Calculated properties

## missing O atom near the interface of amorphous SiO2 with amorphous InGaZnO4, atomistic model 2, 1.8 Å into the amorphous SiO2 from interface 2, total charge 0, reaction: the O vacancy + H2 → 2 H on its cations
r²SCAN+rVV10 + transition-state theory with a kT/h prefactor results
remark: one path at one site in one model; not checked against measurements
lg(k_f/s⁻¹), ZPE-corrected, at 125 °C: -8.4
lg(k_f/s⁻¹), ZPE-corrected, at 400 °C: 0.5
decadic logarithm of the ZPVE-corrected rate constant of the reverse reaction in s⁻¹ at 125 °C: -10.5
decadic logarithm of the ZPVE-corrected rate constant of the reverse reaction in s⁻¹ at 400 °C: -0.7

## clean Ru(0001), MoCl5 adsorbed on a full inhibitor layer of ethanol (bound by EtOH → C2H5O* + ½ H2; 5.7 per nm²), less one molecule per cell,, 1.57 nm² cell, gas at 10 Pa
transition-state theory on rev-vdW-DF2//r²SCAN+rVV10 results
remark: not checked against measurements; the inhibitors move aside, over an unknown barrier; with estimated vibrations
log10(θ) at adsorption-desorption equilibrium for the intact molecule, 400 °C, reactions ignored: 0.0

## SiF3 adsorbed on W(110)
RPBE//rev-vdW-DF2 results
remark: the same calculation in rev-vdW-DF2 missed its lab check
E_form (ref. HF(g), SiH4(g), H2(g)): -4.04 eV

## gas-phase dissociative electron attachment e⁻ + GaMe(OtBu) → GaMe + OtBu⁻
ωB97M-V//ωB97X-D3(BJ) results
remark: not checked against measurements
thermodynamic threshold (T = 0 K): 0.53 eV

## low-density a-InGaZnO4 (ρ = 5.53 g/cm³), In atom (neighbours O at 2.09, 2.10, 2.13 and 2.18 Å; nearest metal In at 3.04 Å; 2.18 Å from the defect) at an O vacancy (charge +1; the missing O was bonded to 4 In; nearest metals In at 2.2 Å, In at 2.3 Å, In at 2.5 Å, In at 2.5 Å and Ga at 3.5 Å)
LAK on r²SCAN geometries results
remark: not checked against measurements; a learned potential made the glass; the isotropic part lacks core polarization; this form is never the stable one in HSE06
¹¹⁵In isotropic hyperfine coupling constant: 1750 MHz
¹¹⁵In A-tensor principal value (smallest by absolute value): 1703 MHz
¹¹⁵In hyperfine interaction along the principal axis of second-strongest coupling: 1709 MHz
A_max(¹¹⁵In) (hyperfine principal value of largest magnitude): 1839 MHz

## Hf(NH2)I* dissociation to Hf(NH)I* + H* on the HfN(100) surface exposing both Hf and N
r²SCAN+rVV10//rev-vdW-DF2 results
remark: the same calculation in rev-vdW-DF2 missed its lab check; the program warned about an electronic state; the barrier may be too low, as DFT didn't follow the whole path
reaction barrier measured from the adsorbed reactant: 0.80 eV

## Ru2Si in Pnma, Ru self-interstitial
DFT-PBEsol results
remark: not checked against measurements; its lowest form is Ru on Si's site plus Si interstitial
effective E_f of the defect in stoichiometric material at 300 °C: 3.64 eV
pair binding energy (energy cost of separating the pair) for Ru on Si's site and Si interstitial: 0.53 eV

## hydroxylated monoclinic ZrO2 (-111) surface with a bridging OH density of 4.5 nm⁻², tricarbonyl(trimethylenemethane)ruthenium adsorbed on a full inhibitor layer of (dimethylamino)trimethylsilane (bound by SiMe3(NMe2) + H* → SiC3H9* + C2H7N; 3.0 per nm²), 1.33 nm² cell, gas at 10 Pa
transition-state theory on ωB97M-V//r²SCAN+rVV10 results
remark: not checked against measurements; with estimated vibrations
log10(θ) at adsorption-desorption equilibrium for the intact molecule, 250 °C, reactions ignored: -9.6